DFT results

Calculations on a shorted capacitor of polar (Pca21) Hf0.5Zr0.5O2 (111) between Ru(0001) electrodes (6 cation planes thick, ordered alloy, at -1% biaxial strain, hcp Ru strained to fit the film, abrupt single-domain model, polarization counted from cubic fluorite) with TASK on r2SCAN+rVV10 geometries (remark: not checked against measurements) yield an out-of-plane electric field E_z inside the film (negative if antiparallel to P) of 1.7 MV/cm.
Calculations on a short-circuited Pt(111)/wurtzite Al₀.₆₇Sc₀.₃₃N(0001)/Pt(111) capacitor (8 cation planes thick, ordered alloy with zigzag chains of the rarer cation, fcc Pt strained to fit the film, abrupt single-domain model, with 2/3 N added for each outermost cation at its top interface, polarized away from the top interface) with r2SCAN+rVV10 (remark: not checked against measurements; an electrode reconstructed) yield an out-of-plane electric field E_z inside the film (negative if antiparallel to P) of -1.1 MV/cm.
With RPBE on r2SCAN+rVV10 geometries, we obtain for a shorted capacitor of tetragonal (P4mm) BaTiO3 (001) between Pt(001) electrodes (25 cation planes thick, ending in TiO2, fcc Pt strained to fit the film, abrupt single-domain model) (remark: not checked against measurements; carriers spilled into the film in r2SCAN+rVV10, so barriers and fields reflect a pinned band edge, not the interface) an out-of-plane electric field E_z inside the film (negative if antiparallel to P) of -1.1 MV/cm.
With PBEsol on r2SCAN+rVV10 geometries, we obtain for a wurtzite Al₀.₇₅Y₀.₂₅N(0001) film sandwiched between Nb-terminated NbN(111) electrodes under short-circuit conditions (8 cation layers, ordered alloy whose minority cations form zigzag chains, rocksalt NbN pseudomorphic to the film, single ferroelectric domain, abrupt junctions) (remark: not checked against measurements; the electrode is strained by up to 7.4%; an electrode reconstructed) an out-of-plane electric field E_z inside the film (negative if antiparallel to P) of 1.5 MV/cm.
Calculations on a shorted capacitor of polar (Pca21) Hf0.5Zr0.5O2 (001) between IrAl(110) electrodes (8 cation planes thick, ordered alloy, CsCl-type IrAl strained to fit the film, abrupt single-domain model, polarization counted from cubic fluorite) with TASK on r2SCAN+rVV10 geometries (remark: not checked against measurements) yield an out-of-plane electric field E_z inside the film (negative if antiparallel to P) of 0.0 MV/cm.
With RPBE on r2SCAN+rVV10 geometries, we obtain for a wurtzite AlN(0001) film sandwiched between O-terminated RuO₂(101) electrodes under short-circuit conditions (monodomain film of 8 cation layers, rutile RuO₂ electrodes strained to the film lattice) (remark: not checked against measurements; an electrode reconstructed; an interface reacted) an out-of-plane electric field E_z inside the film (negative if antiparallel to P) of -7.2 MV/cm.
With LDA on r2SCAN+rVV10 geometries, we obtain for a shorted capacitor of polar (Pca21) Hf0.5Zr0.5O2 (001) between Si-ended CoSi2(001) electrodes (8 cation planes thick, ordered alloy, fluorite-type CoSi2 strained to fit the film, abrupt single-domain model, polarization counted from cubic fluorite, with 1 O removed for each outermost cation at its top interface, polarized away from the top interface) (remark: not checked against measurements; the electrode is strained by up to 5.1%) an out-of-plane electric field E_z inside the film (negative if antiparallel to P) of 0.1 MV/cm.
Calculations on a shorted capacitor of wurtzite Al0.67Sc0.33N (0001) between Al(111) electrodes (8 cation planes thick, ordered alloy with zigzag chains of the rarer cation, fcc Al strained to fit the film, abrupt single-domain model, with 1/3 N added for each outermost cation at its top interface, polarized away from the top interface) with LDA on r2SCAN+rVV10 geometries (remark: not checked against measurements; an electrode reconstructed) yield an out-of-plane electric field E_z inside the film (negative if antiparallel to P) of 1.4 MV/cm.
With RPBE on r2SCAN+rVV10 geometries, we obtain for a shorted capacitor of tetragonal (P4mm) KNbO3 (001) between Pd(001) electrodes (17 cation planes thick, ending in NbO2, fcc Pd strained to fit the film, abrupt single-domain model) (remark: not checked against measurements; sensitive to the k-mesh; carriers spilled into the film in r2SCAN+rVV10, so barriers and fields reflect a pinned band edge, not the interface) an out-of-plane electric field E_z inside the film (negative if antiparallel to P) of -1.1 MV/cm.
With r2SCAN+rVV10, we obtain for (001)-oriented polar orthorhombic Hf₀.₅Zr₀.₅O₂ (space group Pca2_1) between short-circuited (110)-oriented molybdenum electrodes (t = 8 cation layers, ordered alloy, bcc Mo strained to film, monodomain, abrupt interfaces, P = 0 for cubic fluorite, +1/2 H per outermost cation at top interface, P down (away from top)) (remark: not checked against measurements) an out-of-plane electric field E_z inside the film (negative if antiparallel to P) of -0.8 MV/cm.
Calculations on a P4mm PbTiO₃(001) ferroelectric capacitor with IrO₂-terminated SrIrO₃(001) top and bottom electrodes in short circuit (17 cation-containing layers, PbO facing the electrodes, cubic SrIrO₃ perovskite strained into registry with the film, atomically abrupt, monodomain) with TASK on r2SCAN+rVV10 geometries (remark: not checked against measurements; a band edge is near the Fermi level in r2SCAN+rVV10, so carriers may spill into the film) yield an out-of-plane electric field E_z inside the film (negative if antiparallel to P) of -3.8 MV/cm.
With LDA on r2SCAN+rVV10 geometries, we obtain for a wurtzite GaN(0001) film sandwiched between N-terminated TaN(111) electrodes under short-circuit conditions (sharp-interface monodomain model, 8 cation planes, TaN (NaCl prototype, Fm-3m) strained to the film's in-plane cell) (remark: not checked against measurements; an electrode reconstructed) an out-of-plane electric field E_z inside the film (negative if antiparallel to P) of -1.6 MV/cm.
Calculations on a shorted capacitor of polar (Pca21) HfO2 (001) between Ag(111) electrodes (8 cation planes thick, fcc Ag strained to fit the film, abrupt single-domain model, polarization counted from cubic fluorite) with RPBE on r2SCAN+rVV10 geometries (remark: not checked against measurements) yield an out-of-plane electric field E_z inside the film (negative if antiparallel to P) of -2.1 MV/cm.
Calculations on a ferroelectric o-phase (Pca21) Hf₀.₅Zr₀.₅O₂ (001) layer between two grounded Ti-terminated TiN (111) contacts (8 cation planes thick, ordered alloy, rock-salt TiN strained to fit the film, abrupt single-domain model, polarization counted from cubic fluorite, with 1 O added for each outermost cation at its top interface, polarized toward the top interface) with r2SCAN+rVV10 (remark: not checked against measurements; a band edge is near the Fermi level in r2SCAN+rVV10, so carriers may spill into the film) yield an out-of-plane electric field E_z inside the film (negative if antiparallel to P) of -3.4 MV/cm.
With TASK on r2SCAN+rVV10 geometries, we obtain for a Pca2_1 Hf₀.₅Zr₀.₅O₂(001) ferroelectric capacitor with Ta(001) electrodes under short-circuit boundary conditions (8 cation layers thick, ordered alloy, bcc Ta strained to match the film, abrupt interfaces, single domain, polarization referenced to cubic fluorite) (remark: not checked against measurements) an out-of-plane electric field E_z inside the film (negative if antiparallel to P) of -2.2 MV/cm.
Calculations on a shorted capacitor of tetragonal (P4mm) PbTiO3 (001) between SrO-ended SrRuO3(001) electrodes (17 cation planes thick, ending in TiO2, cubic perovskite SrRuO3 strained to fit the film, abrupt single-domain model, with Hf in place of all the outermost cations at its top interface, polarized toward the top interface) with RPBE on r2SCAN+rVV10 geometries (remark: not checked against measurements; sensitive to spin; a band edge is near the Fermi level in r2SCAN+rVV10, so carriers may spill into the film) yield an out-of-plane electric field E_z inside the film (negative if antiparallel to P) of -4.2 MV/cm.
Calculations on a shorted capacitor of polar (Pca21) ZrO2 (001) between Rh(111) electrodes (8 cation planes thick, fcc Rh strained to fit the film, abrupt single-domain model, polarization counted from cubic fluorite) with RPBE on r2SCAN+rVV10 geometries (remark: not checked against measurements) yield an out-of-plane electric field E_z inside the film (negative if antiparallel to P) of 2.0 MV/cm.
With PBEsol on r2SCAN+rVV10 geometries, we obtain for (001)-oriented polar orthorhombic Hf₀.₅Zr₀.₅O₂ (space group Pca2_1) between short-circuited (110)-oriented tungsten electrodes (t = 8 cation layers, ordered alloy, bcc W strained to film, monodomain, abrupt interfaces, P = 0 for cubic fluorite, +1/2 O per outermost cation at top interface, P down (away from top)) (remark: not checked against measurements) an out-of-plane electric field E_z inside the film (negative if antiparallel to P) of 1.0 MV/cm.
With TASK on r2SCAN+rVV10 geometries, we obtain for (001)-oriented polar orthorhombic HfO₂ (space group Pca2_1) between short-circuited (110)-oriented tantalum electrodes (t = 8 cation planes, Ta (bcc) strained to film, abrupt, single-domain, P relative to Fm-3m fluorite) (remark: not checked against measurements) an out-of-plane electric field E_z inside the film (negative if antiparallel to P) of 2.9 MV/cm.
With LDA on r2SCAN+rVV10 geometries, we obtain for a wurtzite Al₀.₆₇Sc₀.₃₃N(0001) film sandwiched between Zr-terminated ZrN(111) electrodes under short-circuit conditions (8 cation layers, ordered alloy whose minority cations form zigzag chains, rocksalt ZrN pseudomorphic to the film, single ferroelectric domain, abrupt junctions) (remark: not checked against measurements; a band edge may be pinned at the Fermi level) an out-of-plane electric field E_z inside the film (negative if antiparallel to P) of -2.3 MV/cm.
With r2SCAN+rVV10, we obtain for a shorted capacitor of wurtzite GaN (0001) between Zr-ended ZrB2(0001) electrodes (8 cation planes thick, AlB2-type ZrB2 strained to fit the film, abrupt single-domain model) (remark: not checked against measurements; carriers spilled into the film in r2SCAN+rVV10, so barriers and fields reflect a pinned band edge, not the interface) an out-of-plane electric field E_z inside the film (negative if antiparallel to P) of 9.2 MV/cm.
Calculations on a shorted capacitor of tetragonal (P4mm) BaTiO3 (001) between MoO2-ended SrMoO3(001) electrodes (17 cation planes thick, ending in BaO, cubic perovskite SrMoO3 strained to fit the film, abrupt single-domain model) with PBEsol on r2SCAN+rVV10 geometries (remark: not checked against measurements; carriers spilled into the film in r2SCAN+rVV10, so barriers and fields reflect a pinned band edge, not the interface) yield an out-of-plane electric field E_z inside the film (negative if antiparallel to P) of -1.6 MV/cm.
Calculations on the short-circuited Ru/wz-ZnO/Ru heterostructure with all layers (0001)-oriented (8 cation planes thick, hcp Ru strained to fit the film, abrupt single-domain model) with r2SCAN+rVV10 (remark: not checked against measurements; carriers spilled into the film in r2SCAN+rVV10, so barriers and fields reflect a pinned band edge, not the interface) yield an out-of-plane electric field E_z inside the film (negative if antiparallel to P) of 5.8 MV/cm.
With TASK on r2SCAN+rVV10 geometries, we obtain for a shorted capacitor of monoclinic (P21/c) HfO2 (001) between Ti-ended TiN(111) electrodes (8 cation planes thick, clamped to the polar phase's lattice, twofold axis a along the polar phase's long axis, rock-salt TiN strained to fit the film, abrupt single-domain model) (remark: not checked against measurements) a magnitude of the out-of-plane electric field in the film of 0.2 MV/cm.
With PBEsol on r2SCAN+rVV10 geometries, we obtain for a short-circuited W(110)/wurtzite AlN(0001)/W(110) capacitor (thickness 6 cation planes, bcc-W strained in plane to the ferroelectric, atomically sharp interfaces, monodomain) (remark: not checked against measurements; the film is so thin that its interfaces distort its middle) an out-of-plane electric field E_z inside the film (negative if antiparallel to P) of 6.7 MV/cm.
With PBEsol on r2SCAN+rVV10 geometries, we obtain for a short-circuited W(110)/wurtzite Al₀.₇₅Sc₀.₂₅N(0001)/W(110) capacitor (single-domain ordered alloy film of 8 cation planes, less abundant cation in zigzag chains, atomically sharp contacts to bcc tungsten strained to the film) (remark: not checked against measurements; the electrode is strained by up to 6.7%) an out-of-plane electric field E_z inside the film (negative if antiparallel to P) of 4.7 MV/cm.
Calculations on a short-circuited Pt(001)/wurtzite AlN(0001)/Pt(001) capacitor (8-cation-layer film, fcc Pt electrodes strained to the film's lattice, monodomain, sharp interfaces) with TASK on r2SCAN+rVV10 geometries (remark: not checked against measurements) yield an out-of-plane electric field E_z inside the film (negative if antiparallel to P) of 1.1 MV/cm.
With LDA on r2SCAN+rVV10 geometries, we obtain for a short-circuited CoAl(110)/HfO₂(001)/CoAl(110) capacitor with a ferroelectric Pca2_1 film (8 cation monolayers, single-domain state, abrupt contacts to CsCl-type CoAl strained onto the film, P defined relative to centrosymmetric cubic fluorite) (remark: not checked against measurements; the electrode is strained by up to 7.3%) an out-of-plane electric field E_z inside the film (negative if antiparallel to P) of 4.8 MV/cm.
With RPBE on r2SCAN+rVV10 geometries, we obtain for a short-circuited Al(111)/wurtzite AlN(0001)/Al(111) capacitor (10-cation-layer film, fcc Al electrodes strained to the film's lattice, monodomain, sharp interfaces) (remark: not checked against measurements; an electrode reconstructed) an out-of-plane electric field E_z inside the film (negative if antiparallel to P) of 0.3 MV/cm.
With r2SCAN+rVV10, we obtain for the short-circuited V/PbTiO₃/V heterostructure (tetragonal P4mm film, all layers (001)-oriented) (16 cation planes thick, ending in TiO2 below and PbO above, bcc V strained to fit the film, abrupt single-domain model, polarized toward the top interface) (remark: not checked against measurements; the electrode is strained by up to 7.9%; carriers spilled into the film in r2SCAN+rVV10, so barriers and fields reflect a pinned band edge, not the interface) an out-of-plane electric field E_z inside the film (negative if antiparallel to P) of 0.3 MV/cm.
Calculations on a shorted capacitor of wurtzite Al0.67Sc0.33N (0001) between SrO-ended SrNbO3(001) electrodes (8 cation planes thick, ordered alloy with zigzag chains of the rarer cation, cubic perovskite SrNbO3 strained to fit the film, abrupt single-domain model) with TASK on r2SCAN+rVV10 geometries (remark: not checked against measurements; an electrode reconstructed; carriers spilled into the film in r2SCAN+rVV10, so barriers and fields reflect a pinned band edge, not the interface) yield an out-of-plane electric field E_z inside the film (negative if antiparallel to P) of -16.1 MV/cm.
With PBEsol in Quantum ESPRESSO on r2SCAN+rVV10 geometries, we obtain for a ferroelectric o-phase (Pca21) ZrO₂ (001) layer between two grounded N-terminated MoN (0001) contacts (8 cation monolayers, single-domain state, abrupt contacts to NiAs-type MoN strained onto the film, P defined relative to centrosymmetric cubic fluorite) (remark: not checked against measurements; the electrode is strained by up to 7.6%; an electrode reconstructed) an out-of-plane electric field E_z inside the film (negative if antiparallel to P) of 8.1 MV/cm.